r²SCAN+D4 predicts that Hg₂AgF₃ (C2/m) has a bulk modulus of 40 GPa.